Computed values

SiO2 on GaN(1-100), N vacancy (charge -1; 4.4 Å into the GaN from the interface; nearest its centre are Ga at 1.8 Å, Ga at 1.8 Å and Ga at 1.8 Å) in a stack | PBEsol on HSE06 geometries (remark: atoms' shifts narrowly missed their lab check; one small model of the interface) | defect-induced N 1s XPS binding energy shift in the initial-state approximation for the one atom of the lower-valued of 2 types located 3.2 Å from the center of the defect -0.59 eV | defect-induced N 1s XPS binding energy shift in the initial-state approximation for the one atom of the higher-valued of 2 types located 3.2 Å from the center of the defect -0.48 eV | Ga 2p ΔBE due to the defect (initial state, single atom, r = 3.2 Å from the defect centre) -0.46 eV | mean initial-state N 1s core-electron binding energy shift (ΔCEBE) induced by the defect on 4 atoms lying 3.3 Å from its centre -0.56 eV | N 1s ΔBE due to the defect (initial state, single atom, r = 3.4 Å from the defect centre) -0.69 eV
Si₃N₄/Al₀.₂₅Ga₀.₇₅N (polar faces), N dangling bond (backed by two Si and one Al) (charge -1; 1.1 Å into the amorphous Si3N4 from the interface at the metal face (0001) of Al0.25Ga0.75N; nearest its centre are N at 0.0 Å, Si at 1.7 Å and Si at 1.7 Å) in a stack | PBEsol on HSE06 geometries (remark: atoms' shifts narrowly missed their lab check; one small model of the interface) | mean initial-state N 1s core-electron binding energy shift (ΔCEBE) induced by the defect on 2 atoms lying 2.9 Å from its centre -0.51 eV | defect-induced N 1s XPS binding energy shift in the initial-state approximation for the one atom of the lower-valued of 2 types located 3.0 Å from the center of the defect -0.64 eV | defect-induced N 1s XPS binding energy shift in the initial-state approximation, averaged over the 2 atoms forming the higher-valued of 2 sets located 3.0 Å from the center of the defect -0.47 eV | Ga 2p ΔBE due to the defect (initial state, single atom, r = 3.0 Å from the defect centre) -0.43 eV | Al 2p ΔBE due to the defect (initial state, single atom, r = 3.3 Å from the defect centre) -0.41 eV | Si 2p ΔBE due to the defect (initial state, single atom, r = 3.3 Å from the defect centre) -0.46 eV
monoclinic ZrO2(010) between TiN(001) electrodes with 5.5 more O per nm², Ti vacancy (4.3 Å into the electrode from the electrode's outer plane; nearest its centre are N at 2.2 Å, N at 2.2 Å and N at 2.2 Å) in a stack | PBEsol on r²SCAN geometries (remark: atoms' shifts narrowly missed their lab check; one small model of the interface) | defect-induced initial-state N 1s binding-energy shift averaged over 3 atoms 2.2 Å from the defect center (lower-valued of 2 site types at that distance) -0.55 eV | defect-induced N 1s XPS binding energy shift in the initial-state approximation, averaged over the 2 atoms forming the higher-valued of 2 sets located 2.2 Å from the center of the defect -0.41 eV | N 1s ΔBE due to the defect (initial state, single atom, r = 2.3 Å from the defect centre) -0.54 eV | Ti 2p ΔBE due to the defect (initial state, single atom, r = 2.8 Å from the defect centre) 0.07 eV | defect-induced initial-state Ti 2p binding-energy shift averaged over 6 atoms 2.9 Å from the defect center (lower-valued of 2 site types at that distance) -0.03 eV | defect-induced Ti 2p XPS binding energy shift in the initial-state approximation, averaged over the 3 atoms forming the higher-valued of 2 sets located 2.9 Å from the center of the defect 0.03 eV
Si3N4 on Si(001), interstitial H (charge +1; 0.4 Å into the amorphous Si3N4 from the interface; nearest its centre are H at 0.0 Å, N at 1.0 Å and Si at 2.3 Å) in a stack | PBEsol on HSE06 geometries (remark: atoms' shifts narrowly missed their lab check; one small model of the interface; a bond of the stack has broken) | N 1s ΔBE due to the defect (initial state, single atom, r = 3.2 Å from the defect centre) 0.37 eV | N 1s ΔBE due to the defect (initial state, single atom, r = 3.3 Å from the defect centre) 0.37 eV | Si 2p ΔBE due to the defect (initial state, single atom, r = 3.3 Å from the defect centre) 0.41 eV | N 1s ΔBE due to the defect (initial state, single atom, r = 3.4 Å from the defect centre) 1.89 eV | Si 2p ΔBE due to the defect (initial state, single atom, r = 3.5 Å from the defect centre) 0.25 eV | N 1s ΔBE due to the defect (initial state, single atom, r = 3.5 Å from the defect centre) 0.36 eV
TiN(001)/a-HfO₂/TiN(001) MIM structure, interstitial N (2.2 Å into the amorphous HfO2 from the electrode's outer plane; nearest its centre are N at 0.0 Å, Hf at 2.1 Å and Ti at 2.1 Å) in a stack | PBEsol on r²SCAN geometries (remark: atoms' shifts narrowly missed their lab check; one small model of the interface; the stack has a lower, rebuilt form; includes a wider rearrangement of the stack) | defect-induced N 1s XPS binding energy shift in the initial-state approximation for the one atom of the lower-valued of 2 types located 2.9 Å from the center of the defect -0.23 eV | defect-induced N 1s XPS binding energy shift in the initial-state approximation for the one atom of the higher-valued of 2 types located 2.9 Å from the center of the defect -0.14 eV | O 1s ΔBE due to the defect (initial state, single atom, r = 3.0 Å from the defect centre) -0.26 eV | N 1s ΔBE due to the defect (initial state, single atom, r = 3.0 Å from the defect centre) -0.10 eV | O 1s ΔBE due to the defect (initial state, single atom, r = 3.1 Å from the defect centre) -1.14 eV | N 1s ΔBE due to the defect (initial state, single atom, r = 3.1 Å from the defect centre) -0.05 eV